Calculated properties

DFT (r2SCAN) gives rhombohedral KNaHF (No. 160) a volume of 16.4 Å³/atom.
r2SCAN+rVV10 gives tetragonal Na4OI2 (No. 139) a heat of formation of -1.46 eV/atom.
r2SCAN, quasi-harmonic to first order predicts that monoclinic PtHfO4 (No. 10) has an average linear CTE at 300 K (r2SCAN) of 3.4 ppm/K, a mean αL (r²SCAN, 300–1000 K) of 4.6 ppm/K, an average Grüneisen parameter at 300 K (r2SCAN) of 0.85 and an αV BT (300 K, r²SCAN) of 2.23 MPa/K.
DFT (r2SCAN) predicts that tetragonal NaFeS2 (No. 122) has a density of 2.60 g/cm3 and a cohesive energy of 3.82 eV/atom.
DFT (r2SCAN) predicts that the (130) surface of orthorhombic ScNiZn (No. 63) (nonmagnetic calculation) has a surface energy γ of 1.49 J/m2.
Boltzmann equation in r2SCAN+U gives cubic CaCu3O4 (No. 223) (temperature: 300, grain: 50) an average phonon linewidth-to-frequency ratio at 300 K from the Boltzmann transport equation with r2SCAN+U of 1.13 % and a coherence fraction κC/κL at 300 K (r2SCAN+U, BTE) of 4.14 %.
hybrid DFT (HSE06) predicts that BaSrMg2Zn2P4 (P-3m1) has a calculated band gap of 1.62 eV.
DFT (r2SCAN) predicts that Rh6Sn5Bi (P3) has a bulk modulus of 144 GPa.
r2SCAN+rVV10 gives rhombohedral ordered Sn0.5Ge0.5Se0.5S0.5 (No. 160) a bulk modulus of 32 GPa.
r2SCAN+rVV10 gives the (100) surface of α-tin selenide a surface energy γ of 0.27 J/m2.
DFT (r2SCAN) gives RbSnF3 (Pnma) an electronic dielectric permittivity εel (r2SCAN meta-GGA) of 2.69.
DFT (r2SCAN) predicts that tetragonal Sc4AlP5 (No. 87) has a density of 3.27 g/cm3, a decomposition energy (negative if stable) of 132 meV/atom, a cohesive energy of 5.03 eV/atom and an electronic density of states at the Fermi level N(EF) of 0.10 per eV per atom.